{"compound": "SiH2I2 adsorbate on the NiSi(111) slab with mixed Ni–Si termination and a pre-existing Ni adlayer of 7.8 atoms/nm²", "system": "simulation cell of 1.16 nm² in the surface plane", "method": "rev-vdW-DF2", "remark": "this method missed its lab check on clean surfaces; the surface itself rearranges; an adsorbate has partly split; an adsorbed state may be short-lived; it may split as it lands", "adsorption energy (negative if bound) [eV]": -3.72}
{"compound": "reaction AlH(CH3)2* → AlH(CH3)* + CH3* on Al/Ni-terminated NiAl(110) precovered with 3.0 (EtCp) per nm²", "system": "simulation cell of 1.64 nm² in the surface plane", "method": "optB88-vdW//rev-vdW-DF2", "remark": "the same calculation in rev-vdW-DF2 missed its lab check on clean surfaces' barriers; the saddle has no imaginary mode on a rigid slab; the clean surface's cell may differ in width", "energy of the transition state less that on the clean surface, both relative to the gas [eV]": 0.59}
{"compound": "Ni3Si", "space_group": "Pm-3m, cubic", "system": "substitutional sodium impurity at the nickel site", "method": "optB86b-vdW on r²SCAN geometries", "remark": "not checked against measurements", "solution energy (against bulk Na and bulk Ni) [eV]": 2.88}
{"compound": "α-cristobalite SiO2(101) with 4.9 NH2 per nm²", "system": "band of the symmetric N-H stretch of weakly hydrogen-bonded NH2 bonded to Si (2 modes per cell) at the reacting site after the step N-H* + HfCl4 → N-HfCl3* + HCl, 1.6 nm² cell", "method": "DFT (PBEsol)", "remark": "not checked against measurements; one of several forms of this termination; the product may have lower forms", "infrared intensity (per cell, field normal to the surface) [km/mol]": 7.9}
{"compound": "GaN (P63mc) at a doping level of 2.7×10²¹ cm⁻³ (6.25% substitution of Ga by Hg)", "system": "regularly spaced neutral dopants, constrained to the pristine r2SCAN cell, no SO coupling", "method": "HSE06 on r²SCAN geometries", "remark": "not checked against measurements", "magnetic moment per dopant [μB]": 1, "magnetic moment on Hg [μB]": 0.09, "magnetic moment on Hg's neighbors [μB]": 0.70}
{"compound": "clean AlN(11-20) surface", "system": "reaction AsH3(g) → AsH2* + H* (dissociative adsorption; AsH2 goes to the Al atom and H to the N atom) at two bonded surface atoms (bare Al and bare N), periodic cell with a 1.07 nm² cross section", "method": "HSE06-D3(BJ)//r²SCAN+rVV10", "remark": "r2SCAN+rVV10 missed its lab check on barriers; a higher saddle may lie on the way", "activation barrier (from the adsorbed state) [eV]": 1.04, "transition-state energy (relative to the separated reactants) [eV]": -0.04, "reverse barrier [eV]": 1.67}
{"compound": "adsorbate-free (-111) face of monoclinic-phase HfO2", "system": "band of the antisymmetric Hf-O stretch of O bonded to four Hf (mixed with the antisymmetric Hf-O stretch of O bonded to three Hf; one mode per cell) at the reacting site after the step HfCl4 → HfCl3* + Cl*, lateral cell size 1.3 nm²", "method": "DFT (PBEsol)", "remark": "such values missed their lab check in r2SCAN+rVV10; the product may have lower forms; less sure, as it couples to atoms that were held", "harmonic wavenumber [cm-1]": 448}
{"compound": "the reaction H2* → 2 H* on Ru(10-15) precovered with 2.4 PhEt per nm²", "system": "1.69 nm² cell, PhEt: ethylbenzene", "method": "harmonic transition-state theory on optB88-vdW//rev-vdW-DF2", "remark": "the same calculation in rev-vdW-DF2 missed its lab check on clean surfaces' barriers; getting through the layer probably has a higher barrier; no saddle, as the path falls straight to the products", "log10 of the backward rate constant in s⁻¹ (300 °C, per site at unit coverages)": 3.0, "log10 of the reaction probability per collision from the gas (300 °C, if the layer doesn't block it)": -1.9}
{"compound": "baddeleyite (ZrO2)", "system": "complex of a substitutional nitrogen impurity at the oxygen site and a substitutional chlorine impurity at the oxygen site, charge +1, spin 1/2, on the O site with 3 Zr at a mean 2.09 Å and the O site with 3 Zr at a mean 2.09 Å, about C1 symmetry, nucleus: Zr with 5 O at 2.04 to 2.24 Å, 1 N at 2.16 Å and 1 Cl at 2.63 Å, 2.16 Å from the atom with the most spin", "method": "HSE06 hybrid DFT", "remark": "this charge is never the stable one; the isotropic part lacks core polarization", "axial ⁹¹Zr hyperfine coupling b (A∥ = a + 2b) [MHz]": -0.77}
{"compound": "NbP", "space_group": "I41md, tetragonal", "system": "free-standing (100) slab, 0.67 nm thick,, 4-atomic-layer slab, ordered F adsorption on the top side at a coverage of 2.6 × 10¹⁴ atoms/cm²", "method": "PBEsol on rescaled r²SCAN geometries", "remark": "not checked against measurements", "adsorption energy per F atom (against ½ F2, negative if bound, without zero-point energy) [eV]": -4.94}
{"compound": "silicon (100) (clean p(2×2) buckled-dimer starting surface, added fluorine coverage 13.5 nm⁻²)", "system": "one impact of a neutral 25 eV Xe atom, normal incidence (θ = 0°), target point 0.1 Å from the highest Si atom, passing 1.30 Å from F 0.8 Å above the top and 1.50 Å from F 0.6 Å above the top, slab held at 0 K, depth below the uppermost host atom (negative values above it)", "method": "r²SCAN molecular dynamics", "remark": "one trajectory, not a mean", "kinetic energy of the projectile (at 88.8 fs) [eV]": 0.43, "kinetic energy of the projectile (at 130.3 fs) [eV]": 0.23, "kinetic energy of the projectile (at 213.8 fs) [eV]": 0.09, "kinetic energy of the projectile (at 340.7 fs) [eV]": 1.02, "kinetic energy of the projectile (at 466.7 fs) [eV]": 1.34, "kinetic energy of the projectile (at 550.7 fs) [eV]": 1.33}
{"compound": "hydroxylated α-Al2O3(1-102), with 4.1 terminal OH and 4.1 bridging OH per nm²", "system": "surface O atom (bonded to 3 Al, and to Al of the adsorbate; 1.2 Å below the adsorbate-free surface's top heavy atom) beside reacted AlMe3 (split into C2H6Al (on Al and O) and CH3 (on Al)), coverage 0.82 per nm²", "method": "PBEsol ΔSCF on r²SCAN+rVV10 geometries", "remark": "its lab check passed, but had no case like this; other products may be lower", "core-level O 1s binding energy (from the vacuum level of the adsorbate-free surface, calibrated to one measured line) [eV]": 536.15, "core-level O 1s binding-energy shift (relative to the substrate's own line) [eV]": 0.28}
{"compound": "wurtzite GaN", "system": "interstitial platinum atom, charge +3, spin 1/2, about C1 symmetry, nucleus: Pt with 6 N at 2.05 to 2.40 Å and 4 Ga at 2.40 to 2.71 Å, part of the defect and with the most spin", "method": "DD-PBE0 on HSE06 geometries", "remark": "transition-metal guests' couplings missed their lab check; this charge is never the stable one; the orbital term is left out, and may be large", "axial ¹⁹⁵Pt hyperfine coupling b (A∥ = a + 2b) [MHz]": 165}
{"compound": "a-InGaO (In:Ga = 2:1)", "system": "In atom (neighbours O at 2.13, 2.14, 2.17, 2.20, 2.24 and 2.62 Å; nearest metal Ga at 3.01 Å; 4.86 Å from the defect) at an O vacancy holding one H (charge 0; as H on metal; the missing O was bonded to 2 In and 2 Ga; nearest metals Ga at 1.9 Å, Ga at 2.1 Å, In at 2.2 Å, In at 2.6 Å and Ga at 3.4 Å)", "method": "r2SCAN meta-GGA", "remark": "a learned potential made the glass; the structure isn't a minimum in HSE06; it may ionize in a larger cell; this form is never the stable one in HSE06", "net s spin on the atom (in its PAW sphere) [electrons]": 0.006, "net p spin on the atom (in its PAW sphere) [electrons]": 0.002, "net d spin on the atom (in its PAW sphere) [electrons]": 0.000}
{"compound": "a-In–Ga–Zn–O with cation ratio In:Ga:Zn = 2:1:3", "system": "O atom (neighbours Zn at 1.96 Å (which has 4 O), Zn at 1.98 Å (4 O), In at 2.08 Å (5 O), In at 2.51 Å (6 O)), quenched sample no. 2, free of defects, convolved with a 1 eV broadening function, energies calibrated on the observed peak of ZnO", "method": "r²SCAN with half a core hole", "remark": "such values missed their lab check; a learned potential made the glass", "onset of the O K-edge absorption (where the cross-section reaches 0.25 Mb) [eV]": 531.31, "centroid of the O K-edge absorption (over 528 to 548 eV) [eV]": 538.47, "peak energy of the O K-edge absorption (1st of 4 peaks) [eV]": 533.7, "peak energy of the O K-edge absorption (2nd of 4 peaks) [eV]": 536.1, "peak energy of the O K-edge absorption (3rd of 4 peaks) [eV]": 538.6, "peak energy of the O K-edge absorption (4th of 4 peaks) [eV]": 546.2}
{"compound": "reaction BC* → B* + C* on Al/Co-terminated CoAl(110)", "method": "harmonic transition-state theory on r²SCAN+rVV10//rev-vdW-DF2", "remark": "the same calculation in rev-vdW-DF2 missed its lab check on barriers; the saddle has no imaginary mode on a rigid slab; the slab's lower magnetic state isn't used", "log10 of the backward rate constant in s⁻¹ (300 °C, per site at unit coverages)": -2.2}
{"compound": "the reaction Ta(CH3)2(NH)Cl2* + H* → Ta(CH3)(NH)Cl2* + CH4* on N-terminated ε-TaN(10-11)", "method": "r²SCAN+rVV10//rev-vdW-DF2", "remark": "the same calculation in rev-vdW-DF2 missed its lab check; a lower path, on which other bonds change too, may exist; the barrier may be far too high, as the path may not begin at the reactant's lowest pose", "activation barrier from the separately adsorbed reactants [eV]": 2.18}
{"compound": "O vacancy with one H inside, in amorphous SnZnO (cation ratio Sn:Zn = 1:1)", "system": "0 charge state, H–Sn and H–Zn bond lengths 1.76 and 2.11 Å, shortest H···O distance 2.47 Å", "method": "r2SCAN meta-GGA", "remark": "a learned potential made the glass", "Bader charge of H [e]": -0.40}
{"compound": "c-In2O3", "system": "substitutional boron impurity at the indium site, In site with C2 symmetry, neutral charge state, off-site B resembling an interstitial-vacancy pair", "method": "r²SCAN + T-matrix", "remark": "not checked against measurements", "lowest resonant phonon-scattering frequency (sharp or broad, from the scattering phase shifts) [THz]": 2.1}
{"compound": "Si0.5Ge0.5(100)-(2×1), with one Cl on each dimer atom", "system": "etch step (*Si)GeCl3 → *SiCl + GeCl2(g) (GeCl2 leaving; once the site has reacted with 2 Cl2), at the Ge that starts bonded to Cl at 2.18, Cl at 2.18, Cl at 2.20, Cl at 2.77 and Si at 2.53 Å, whose 2.18 Å bond breaks, whose 2.53 Å bond breaks, 1.22 nm² cell", "method": "r²SCAN+rVV10", "remark": "not checked against measurements; includes the strain of a crowded layer; may include the relief of strain in an etched pit; one random arrangement of the alloy; other bonds change too", "reaction energy (to the adsorbed products, before desorption) [eV]": -0.56}
{"compound": "a-InZnO (In:Zn = 1:5)", "system": "Zn atom (bonded to 4 O; 2.29 Å from the defect) at an O vacancy holding two H (charge 0; as two H on metals; the missing O was bonded to 4 Zn; nearest metals Zn at 1.9 Å, Zn at 1.9 Å, Zn at 2.3 Å, Zn at 2.4 Å and Zn at 3.1 Å)", "method": "r2SCAN meta-GGA", "remark": "such values missed their lab check; a learned potential made the glass; the sign means little, as η is near 1", "quadrupole coupling C_Q of ⁶⁷Zn [MHz]": -25.6, "field-gradient asymmetry η": 0.93}
{"compound": "wurtzite GaN with Be on 25% of the cation sites and Hf on 25% of the cation sites", "system": "stress-free, one quasi-random Ga24Be12Hf12N48 cell, uniform polarization reversal through the layered hexagonal structure", "method": "r2SCAN meta-GGA", "remark": "the same calculation in r2SCAN+rVV10 missed its lab check; real films switch at far lower fields", "intrinsic coercive field from the path's steepest slope (forward) [MV/cm]": 23.6, "intrinsic coercive field from the path's steepest slope (backward) [MV/cm]": 20.3}
{"compound": "Re at the coincidence interface of Cu(111) with N-terminated WC-type TaN(0001)", "system": "one solute atom per 0.66 nm², matched at 4:3 surface cells, rotated by 30°, TaN strained by -0.6% and -0.6%", "method": "r2SCAN meta-GGA", "remark": "this method missed its lab check; an idealized interface, with no sites tried inside the TaN; the fracture surfaces are metastable", "Rice-Wang change in the work of separation per solute atom (negative if embrittling) (solute on the Cu fracture surface) [eV]": 1.04, "change in the work of separation per area (solute on the Cu fracture surface) [J/m²]": 0.25}
{"compound": "(CH3)2NNH2 adsorbed on the Rh(111) surface with 1.9 preadsorbed acetylacetonate ligands per nm²", "system": "1.57 nm² cell, acac: acetylacetonate", "method": "rev-vdW-DF2", "net Bader charge on the adsorbate [e]": 0.34, "work function change on adsorption [eV]": -0.49, "highest harmonic wavenumber of the adsorbate [cm-1]": 3334}
{"compound": "diamond-cubic Ge", "space_group": "Fd-3m", "system": "Ga on Ge's site next to interstitial O, at the measured lattice, charge -1, atom: Ge with 1 O at 1.81 Å, 1 Ga at 2.41 Å and 2 Ge at 2.42 Å, 1.8 Å from the defect", "method": "r2SCAN meta-GGA", "Bader charge of Ge (ground state) [e]": 0.46, "change in the Bader charge of Ge (from the perfect crystal) [e]": 0.46}
{"compound": "a-InZnO (In:Zn = 1:2)", "system": "In atom (with a share of the trapped electrons; neighbours O at 2.18, 2.18 and 2.24 Å; nearest metal Zn at 2.56 Å; 1.91 Å from the defect) at an O vacancy holding one H (charge -1; as H on metal; the missing O was bonded to 2 In and 2 Zn; nearest metals Zn at 1.9 Å, In at 1.9 Å, Zn at 2.4 Å, In at 2.6 Å and Zn at 3.0 Å)", "method": "r2SCAN meta-GGA", "remark": "a learned potential made the glass; it may ionize in a larger cell; metals trap two of the electrons, and in HSE06 such forms are almost never as stable as charge +1", "gain of s electrons in the atom's sphere (relative to the same atom without the defect)": 0.23}
{"compound": "beta-Si3N4", "space_group": "P63/m, hexagonal", "system": "substitutional mercury impurity at the silicon site, charge -3, spin 1/2, about Cs symmetry, nucleus: N with 3 Si at 1.74 to 1.76 Å, 3.15 Å from the atom with the most spin", "method": "HSE06 hybrid DFT", "remark": "this charge is never the stable one", "principal ¹⁴N hyperfine value (smallest in size) [MHz]": 4.24, "principal ¹⁴N hyperfine value (middle in size) [MHz]": 4.29, "principal ¹⁴N hyperfine value (largest in size) [MHz]": 10.4, "core-polarization part of the isotropic ¹⁴N hyperfine coupling [MHz]": -1.88}
{"compound": "V_O–H complex near the interface of SiO2 with Si(001), model 3", "system": "located in Si, interface 1 at a distance of 0.3 Å", "method": "TASK", "remark": "one site in one model; the same calculation in HSE06 missed its lab check", "transition level above valence band of Si (+1/-1) [eV]": 0.56}
{"compound": "amorphous In-Ga-Zn oxide (In:Ga:Zn = 10:1:1)", "system": "O atom (bonded to 2 In, 1 Ga and 1 Zn at 1.91 to 2.32 Å), defect-free, quenched sample 7", "method": "r²SCAN with semicore states", "remark": "such values missed their lab check; a learned potential made the glass", "quadrupole coupling C_Q of ¹⁷O [MHz]": -2.46}
{"compound": "hydrogenated amorphous silicon carbide (SiC:H) with 42% H (modelled as Si40C44H60)", "system": "reaction Si-CH3 + HBr → Si-Br + CH4 of one molecule with one Si-CH3 bond, lowest found in a search over such bonds", "method": "r²SCAN on r²SCAN+rVV10 geometries", "remark": "the same calculation in r2SCAN+rVV10 missed its lab check on reaction energies; the glass is a bond-switching model", "reaction energy (from the free gas and the empty glass, with the by-product removed to the gas, negative if favourable) [eV]": -1.30}
{"compound": "Mo", "space_group": "Im-3m, cubic", "system": "interstitial-interstitial C–H complex, 108-site cell, pair separation 2.43 Å, 2 common host neighbours, C with 6 and H with 4 Mo neighbours", "method": "r2SCAN meta-GGA", "remark": "not checked against measurements; the interaction reaches far, so further shells and periodic images may matter", "binding energy (positive if they attract) [eV]": -0.005}
{"compound": "chlorine segregated at the W(001)∥TiN(001) coincidence interface", "system": "one impurity atom per 0.80 nm², near-coincidence match of 8:9 surface cells, in-plane rotation 45°, misfit accommodated by straining TiN -0.2% and -0.2%", "method": "DFT (PBEsol)", "remark": "the same calculation in r2SCAN missed its lab check; an idealized interface, with no sites tried inside the TiN; a lower, rearranged form isn't counted", "Rice-Wang change in the work of separation per solute atom (negative if embrittling) (solute on the W fracture surface) [eV]": -3.38}